First-principles data

surface-chlorinated monoclinic HfO₂(1̄11) (Cl coverage: 9.2 atoms/nm²), ligand transfer Cl* + HCOOH → HCOO* + HCl, which hands HCOO to a top Hf atom (originally bonded to 4 O and 3 Cl), 1.31 nm² supercell; ωB97M-V//r2SCAN+rVV10 (remark: r2SCAN+rVV10 missed its lab check on barriers; a lower path may exist; includes a rearrangement after desorption; includes the strain of a crowded layer); overall barrier including desorption (largest rise from any state to a later one): 1.39 eV
c-indium oxide, C–H defect pair (C_O–Hᵢ), ground-state structure at each charge state q; DD-r2SCAN (remark: not checked against measurements); relaxation volume (charge state +1, electron reservoir at the VBM): 8.2 Å³; Ω_rel for q = +1 with EF at the conduction-band minimum: 13.9 Å³; lower bound over defect orientations of the formation energy change per unit tensile biaxial strain in the (001) plane, charge +1, Fermi level at VBM: -192 meV/%; (dE_f/dε_∥)_max over orientations, (001) biaxial strain, tension positive, q = +1, EF = E_VBM: 98 meV/%; minimum ∂E_form/∂ε over orientations, uniaxial tension along [110] with lateral relaxation, charge state +1, Fermi level at Ev: -124 meV/%; max. dE_f/dε over orientations (uniaxial stress ∥ [110], tensile ε > 0, q = +1, EF = E_VBM): 48 meV/%
gas-phase dissociation GeMe3(OH) → GeMe3 + OH; CCSD(T)//ωB97X-D3(BJ) (remark: not checked against measurements); energy required to break the bond at T = 0 K: 4.64 eV
alpha-alumina (space group R3̄c), O–O defect pair (Oᵢ–Oᵢ), charge -1, spin 1/2, about C1 symmetry, nucleus: O with 4 Al at 1.81 to 2.03 Å, 4.05 Å from the atom with the most spin; HSE06 hybrid DFT (remark: this charge is never the stable one); net p-electron spin within the atom's projector augmented-wave sphere: 0.030 electrons
LiF (lithium fluoride) (space group Fm3̄m), brittle cleavage parallel to the (110) crystallographic plane, cleavage across an interplanar gap of 1.41 Å, exposing Li and F atoms on each side; r2SCAN meta-GGA; tensile stress across the cleavage plane when rigidly opened by 0.15 Å: 9.07 GPa; tensile stress across the cleavage plane when rigidly opened by 0.3 Å: 13.2 GPa; tensile stress across the cleavage plane when rigidly opened by 0.45 Å: 14.8 GPa; tensile stress across the cleavage plane when rigidly opened by 0.56 Å: 15.0 GPa; tensile stress across the cleavage plane when rigidly opened by 0.6 Å: 15.1 GPa; tensile stress across the cleavage plane when rigidly opened by 0.8 Å: 13.4 GPa
MoO₂Cl₂(ads) → MoO₂Cl(ads) + Cl(ads) on the Mo(111) surface; harmonic transition-state theory on optB88-vdW//rev-vdW-DF2 (remark: the same calculation in rev-vdW-DF2 missed its lab check on barriers; the barrier may be too low, as DFT didn't follow the whole path; it probably has a faster way to split); base-10 logarithm of the forward reaction rate constant in s⁻¹ at 200 °C: 12.2; base-10 logarithm of the forward reaction rate constant in s⁻¹ at 300 °C: 12.3; base-10 logarithm of the forward reaction rate constant in s⁻¹ at 400 °C: 12.4; log10 of the backward rate constant in site⁻¹ s⁻¹ at 300 °C and unit coverages: 5.8; log10 of the reactive sticking coefficient at 300 °C: 0.0
low-density non-crystalline InGaZnO₄ (mass density 5.53 g/cm³), Ga atom (bonded to 4 O; 2.90 Å from the defect) at interstitial H (charge -1; as a hydroxyl; nearest metals Zn at 2.4 Å, In at 2.5 Å, In at 2.5 Å, In at 2.6 Å and Ga at 2.9 Å); r2SCAN meta-GGA (remark: not checked against measurements; a learned potential made the glass; it may ionize in a larger cell; metals trap two of the electrons, and in HSE06 such forms are almost never as stable as charge +1; without the cell's charged background, about 0.2 eV higher per unit of positive charge; with the core hole its sign may differ); initial-state ΔBE(Ga 1s) vs. the Ga mean in the defect-free film: 0.08 eV; change in the atom's initial-state Ga 1s binding energy on introducing the defect: -0.14 eV
aqueous Si–N cleavage of the SiF₃-N(SiH₃)₂ cluster model of SiN_x with water as the reactant and H₂SO₄ as the promoter, 3 additional explicit water molecules, 1 M preassociated etchant, alternative associative pathway, not the lowest path found; PBE0-D3(BJ)/SMD//B3LYP-D4 (remark: this method missed its lab check; ωB97M-V's Si-N barriers are far below those from measured etch rates); effective activation Gibbs energy at 25 °C (maximum rise above the lowest preceding minimum, reactants included): 54.2 kJ/mol
clean Ru(0001), reaction C3H7O* → C3H6O + H* at a full inhibitor layer of isopropanol (bound by iPrOH → C3H7O* + ½ H2; 3.8 per nm²), surface cell area 1.57 nm²; transition-state theory on optB88-vdW//r2SCAN+rVV10 (remark: r2SCAN+rVV10 missed its lab check on layers' densities and losses; a higher saddle may lie on the way; the loss may only thin the layer); log10 of net reaction events per site per second at 150 °C, disregarding competing reactions: 4.2; log10 of net reaction events per site per second at 250 °C, disregarding competing reactions: 5.9; log10 of net reaction events per site per second at 350 °C, disregarding competing reactions: 7.1; log10 of net reaction events per site per second at 450 °C, disregarding competing reactions: 8.0
aqueous cleavage of the Si-O bond of SiF3-OSi(CH3)3 (a cluster model of a silylated oxide or low-k film) by acid hydrolysis with H3O⁺, associative attack at 1 molar etchant, with 3 more water molecules included explicitly; ωB97M-V/C-PCM//B3LYP-D4 (remark: this method missed its lab check; a structure keeps a stray imaginary mode); ΔG(INT3, adduct) vs. separated reactants at 25 °C: 66.0 kJ/mol
hexafluorobutadiene adsorbed on Si(100)-(2×1), with one H on each dimer atom, coverage 0.85 per nm², reacted: split into C4F5 (on Si) and F (on Si), 1 C-F bond opened; HSE06-D3//r2SCAN+rVV10 (remark: not checked against measurements; other products may be lower); reactive adsorption energy relative to the gas-phase molecule (negative = exothermic): -2.36 eV
Ir (iridium) (space group Fm3̄m), substitutional Nb on the Ir site at the (111) intrinsic stacking fault; PBEsol on r2SCAN geometries (remark: not checked against measurements); segregation energy at the site closest to the fault plane (negative = bound): -0.326 eV
clean Mo(110) vs. methylated amorphous SiO₂ as a proxy for SiOCH, with Si-CH₃ and OH densities of 2.8 and 1.4 nm⁻², initial uptake of bis(ethylcyclopentadienyl)ruthenium after the inhibitor butylphosphonic acid (100 Pa; a full layer wherever it stays), precursor partial pressure 10 Pa; transition-state theory on optB88-vdW//r2SCAN+rVV10 (no better than guessing on published processes) (remark: r2SCAN+rVV10 missed its lab check on sticking probabilities; first steps on ideal surfaces, not a film's selectivity; one patch of a glass that a learned potential made; the slab may have a lower form; this approach missed its lab check on selectivity; uptake on Mo(110) may be too low); log10 uptake rate on Mo(110) minus log10 uptake rate on SiOCH at 150 °C: -75.5; log10 uptake rate on Mo(110) minus log10 uptake rate on SiOCH at 250 °C: -61.4
pristine anatase TiO₂(101), ordered monolayer of the alcohol C18H38O (R-OH → RO* + H*, R = octadecyl, H* on a surface anion); BEEF-vdW on rev-vdW-DF2 geometries (remark: not checked against measurements; a small difference, which magnifies errors; at one density or more, protons moved, so the layer isn't quite the equation's product); incremental reaction energy per added molecule (2.58 → 3.45 nm⁻², negative if exothermic): -2.5 eV; incremental reaction energy per added molecule (3.45 → 5.17 nm⁻², negative if exothermic): -1.2 eV
amorphous oxide of In and Ga in the atomic ratio 1:2, O atom (bonded to 3 Ga; 2.74 Å from the defect) at an O vacancy (charge 0; the missing O was bonded to 2 In and 2 Ga; nearest metals Ga at 1.5 Å, In at 1.9 Å, In at 2.3 Å, Ga at 2.5 Å and Ga at 3.4 Å); r2SCAN meta-GGA (remark: such values missed their lab check; a learned potential made the glass); ¹⁷O quadrupole coupling constant (C_Q): 4.69 MHz; electric field gradient asymmetry parameter: 0.39
CCO(ads) → C2(ads) + O(ads) on the Pt(111) surface; r2SCAN+rVV10//rev-vdW-DF2 (remark: not checked against measurements); reaction energy E_rxn, non-interacting separate adsorbates: 2.06 eV
fragmentation of a free GaI molecule into atomic gallium and the I⁻ anion upon electron capture; CCSD(T)//ωB97X-D3(BJ) (remark: not checked against measurements); thermodynamic energy threshold E_thr at 0 K: 0.43 eV
one rhenium atom on an unsupported 1H-WS₂ monolayer with a pair of sulfur vacancies stacked directly above one another in the two faces; r2SCAN+rVV10 (remark: this method missed its lab check); energy of the Re atom at its global minimum site, bulk Re as reference: 3.63 eV; saddle-point energy for Re permeation through the sheet, relative to bulk Re: 6.56 eV; energy of the most strongly bound site measured from the adatom state on the pristine sheet: -3.18 eV; energy at the through-sheet saddle point with respect to an adatom on the defect-free sheet: -0.26 eV
Ga vacancy with added H near the interface of amorphous SiO2 on amorphous InGaZnO4 (model 2), within non-crystalline InGaZnO₄, 2.4 Å from interface no. 1; HSE06 hybrid DFT (remark: one site in one model; the glass itself may hold the carrier; the defect moves or rebonds away from this site; includes a wider rearrangement of the stack; this method missed its lab check); Fermi level above the amorphous InGaZnO₄ VBM at which charge states 0 and -2 have equal formation energy: 1.91 eV
zincblende gallium arsenide (space group F4̄3m), arsenic–gallium divacancy (V_As–V_Ga), charge +1, spin 1/2, about Cs symmetry, nucleus: As with 4 Ga at 2.45 to 2.47 Å, 4.06 Å from the atom with the most spin; HSE06 hybrid DFT (remark: sensitive to the k-mesh; rough, as it's sensitive to the k-mesh); ⁷⁵As nuclear quadrupole coupling constant: 11.3 MHz; asymmetry parameter η: 0.54
free-standing (011) slab of monoclinic (P21/c) ZrO₂ with 5 cation layers, nothing adsorbed on either face; r2SCAN+rVV10 (remark: not checked against measurements); out-of-plane distance between metal-ion layers 1 and 2, numbered from the termination with the higher vacuum level: 2.067 angstrom; out-of-plane distance between metal-ion layers 2 and 3, numbered from the termination with the higher vacuum level: 1.533 angstrom; out-of-plane distance between metal-ion layers 3 and 4, numbered from the termination with the higher vacuum level: 2.259 angstrom; out-of-plane distance between metal-ion layers 4 and 5, numbered from the termination with the higher vacuum level: 1.295 angstrom
RuAl (ruthenium aluminide) (space group Pm3̄m), substrate-free layer, 0.45 nm thick, parallel to the (100) plane, 3 atomic layers, Al-terminated on both sides, T = 300 K, transport along [010]; r2SCAN meta-GGA (remark: not checked against measurements; magnetic here, unlike the bulk, perhaps spuriously); ballistic electrical conductance per unit width with a rigid -0.2 eV shift of the Fermi level: 2.99 G₀/nm; ballistic electrical conductance per unit width with a rigid -0.1 eV shift of the Fermi level: 3.50 G₀/nm; ballistic electrical conductance per unit width with a rigid +0.1 eV shift of the Fermi level: 3.69 G₀/nm; ballistic electrical conductance per unit width with a rigid +0.2 eV shift of the Fermi level: 3.85 G₀/nm
one Ti atom on free-standing monolayer 1H-WS2 with two neighbouring empty S columns, where it lands, in a periodic sheet of 77 atoms; r2SCAN+rVV10; E_HOMO − E_vac (atom side): -5.33 eV; ε_LUMO relative to E_vac on the atom's side: -4.40 eV
gaseous TaCl(OEt)⁻, triplet, anion of: chloro(ethoxo)tantalum; PBE0-D3(BJ)//ωB97X-D3(BJ) (remark: the singlet is spin-contaminated, so the true gap is probably about twice this; a ground state's spin is unsure); ΔE_elec(singlet − triplet): 0.22 eV
vapor-phase elimination of atomic Cl from GaCl(PH₃) to give Ga(PH₃); r2SCAN-D4//ωB97X-D3(BJ) (remark: not checked against measurements); energy required to break the bond at T = 0 K: 4.58 eV
amorphous Si3N4 with 4.3 NH2 and 4.3 NH per nm², reaction NH2* + AcOH → OAc* + NH3 (AcOH = acetic acid), 1.16 nm² cell; optB88-vdW//r2SCAN+rVV10 (remark: not checked against measurements; its edge-sharing tetrahedra may be unusually reactive; one patch of a glass that a learned potential made; the slab has a lower form); ΔE_rxn (separated reactants → adsorbed products): -1.02 eV; reaction energy including product desorption, relative to the separated reactants: -0.68 eV; E_des of the gaseous product: 0.34 eV
Ge (germanium) (space group Fd3̄m), periodically ordered alloy containing 1 Si_Ge per 8 Ge lattice sites, cell formula Ge₇Si, SG P4̄3m, charge 0, shear plane (111), shear direction [112̄], other σij = 0; r2SCAN meta-GGA; bond length d of the most stretched Ge–Ge pair at a shear strain of 0%: 2.454 angstrom; bond length d of the most stretched Ge–Ge pair at a shear strain of 1.4%: 2.458 angstrom; bond length d of the most stretched Ge–Ge pair at a shear strain of 3.5%: 2.465 angstrom; bond length d of the most stretched Ge–Ge pair at a shear strain of 7%: 2.474 angstrom; bond length d of the most stretched Ge–Ge pair at a shear strain of 10.5%: 2.483 angstrom; bond length d of the most stretched Ge–Ge pair at a shear strain of 14%: 2.492 angstrom
substitutional Nb_Hf defect at the (010) 180° domain wall of Pca2_1 HfO₂, DW type: locally Pbca with tetragonal pattern inverted and no polar-layer offset, charge: +1, defect position in nonpolar parent cell: (0, 0, 0), DW area per defect: 53 Å², DW motion: O through the cation plane; PBEsol on r2SCAN+rVV10 geometries (remark: not checked against measurements; uncorrected for its images' field, which can attract the wall); energy barrier for the DW to step through the point defect, easy direction of motion: 0.817 eV; barrier to the wall stepping through the defect in the less favorable direction: 0.824 eV; ΔE_barrier for the DW to pass the defect, overall, easier direction: 0.932 eV; overall energy barrier for the domain wall to pass the defect, harder direction: 0.932 eV
zinc blende Al₀.₈₃Sc₀.₁₇N doped with 4.17% In on the cation sites, no applied stress, one SQS realization with cell contents Al₃₈Sc₈In₂N₄₈; r2SCAN+rVV10 (remark: not checked against measurements); relative energy with respect to the wurtzite phase: 69.3 meV per formula unit
surface-fluorinated monoclinic HfO₂(1̄11) (F coverage: 18.3 atoms/nm²), reaction HfBr3* + F* + SiBr4(g) → HfBr4* + SiFBr3(g) at a top Hf atom (originally bonded to already come out onto the surface, 6.3 Å from its site, and has 6 F), rebuilt surface structure, A_cell = 1.31 nm²; ωB97M-V//r2SCAN+rVV10 (remark: not checked against measurements; a state may be metastable; the surface has many rebuilt forms, and lower ones may exist; the surface is metastable, as it has a lower form); ΔE_uptake of the ligand: -0.03 eV
CH₃N adsorbate on (021)-oriented C49 TiSi₂ terminated by its Si plane (lattice constants a < c < b); rev-vdW-DF2 (remark: this method missed its lab check); E_form (ref. CH₄(g), NH₃(g), H₂(g)): -0.03 eV
gas-phase reaction GaMe2(dmae) → GaMe2 + dmae, dmae: 2-dimethylaminoethoxo; a collision-limit estimate on PBE0-D3(BJ) (remark: not checked against measurements); log10 of the upper limit to the high-pressure-limit rate constant (s⁻¹) at 200 °C: -26.8; log10 of the upper limit to the high-pressure-limit rate constant (s⁻¹) at 300 °C: -18.6; log10 of the upper limit to the high-pressure-limit rate constant (s⁻¹) at 400 °C: -12.8